La3Ga in Pm-3m, cubic, (111) surface plane, 14.3-Å-thick slab by PW91 → density of states within about 0.2 eV of the Fermi level 1.303 states/eV per atom
Cd3ZnTe4 in P-43m, cubic, Ga_Zn center, on 1 of 4 sublattice sites by SevenNet-l3i5 (machine-learned potential) → substitution energy 0.27 eV
Hf3ZrS5Se3 in Pm, monoclinic, sheet, 2-layer by r2SCAN+D3(BJ) → mean distance to the nearest neighbour 2.569 Å, height between the outermost atoms 9.272 Å, mean spacing of the layers 6.051 Å
Ba3ZrHf2O9 in P4/mmm, tetragonal, neutral V_Hf center, supercell size: 30 atoms by PBEsol → computed widest gap near the Fermi level 2.880 eV, computed gap between filled and empty levels 0.000 eV
K2TaNbO6 in P4/mmm, tetragonal, neutral O_i center, supercell size: 30 atoms by PBEsol → net spin moment of the cell 2 μB, largest spin moment on one atom 1.144 μB
HfSiO4 in Cmmm, orthorhombic, (010) surface plane, 9.8-Å-thick slab by HSE06@PBE → ionization potential 8.02 eV
NbSe2 in P63/mmc, hexagonal, sheet, 4-layer by LDA → density of states within about 0.2 eV of the Fermi level 0.910 states/eV per atom
Sr2Pb3 in P4/mbm, tetragonal, (100) surface plane, 8.4-Å-thick slab by r2SCAN+D3(BJ) (remark: doubtful: it includes the strain energy of another functional's geometry) → surface energy 0.68 J/m²
SrTiO3 in P4/mmm, tetragonal, Ti-site vanadium, biaxial ε_∥ = +1.5% on (001), 25% V by HSEsol → computed gap between filled and empty levels 1.831 eV, net spin moment of the cell 1 μB, largest spin moment on one atom 0.758 μB
bcc Mo, (111) surface plane, 7.3-Å-thick slab by revPBE → computed band gap 0.00 eV [measured: bulk Mo (Im-3m): band gap 0 eV (a metal, no gap)]
In3Sb3SeTe5S3 in Cm, monoclinic by PBE+D3 → volume 28.7 Å³ per atom
Ni2B in I4/mcm, tetragonal, (100) surface plane, 4.9-Å-thick slab by PBEsol → work function 4.46 eV
TaVN2 in P3, trigonal, neutral Vac_V center (site 2 of 3), 36-atom cell, μ_i = μ_i(pure element) by LDA (remark: doubtful: it includes the strain energy of another functional's geometry) → formation energy 5.54 eV
hexagonal La2O3, (0001) surface plane, 12.4-Å-thick slab by PBE → ionization potential 5.55 eV
trirutile Fe2TeO6, (001) surface plane, 4.5-Å-thick slab by PBE+U (remark: not the ground state) → net magnetic moment 1.10 μB per atom
Mg3Sb2P4 in P-43m, cubic by PBE → volume 26.0 Å³ per atom
Ga2TeSe in R3m, Bi substituting for Se, under -1.2% of biaxial strain in the (0001) plane (on the ordered crystal's own axes), 1 in 7 by PET-OMat-S+D3(BJ) (machine-learned potential) → substitution energy 1.51 eV
MnWO4 in P2/c, (001) surface, 5.0 Å film by PBEsol → ionization potential 5.81 eV
MoFeB in P-62m, hexagonal by MACE-MPA-0 (machine-learned potential) → volume 10.2 Å³ per atom
PtNiGeSi in Pmc21, orthorhombic, (010) surface plane, 18.0-Å-thick slab by PBE → work function 4.67 eV
GeSi9 in R3m by PBEsol → lattice constant a 3.865 Å, lattice constant c 47.28 Å
CoCu2 in C2/m, monoclinic, (100) surface plane, 12.2-Å-thick slab by r2SCAN (remark: doubtful: it includes the strain energy of another functional's geometry) → surface energy 1.97 J/m²
Ti2TaNbO8 in Pm by SevenNet-l3i5 (machine-learned potential) → bulk modulus 179 GPa
Tl4TiSnF12 in P-3m1, trigonal, Pb_Tl center (site 2 of 2), on 1 of 8 sublattice sites by r2SCAN → computed widest gap near the Fermi level 2.938 eV, computed gap between filled and empty levels 0.381 eV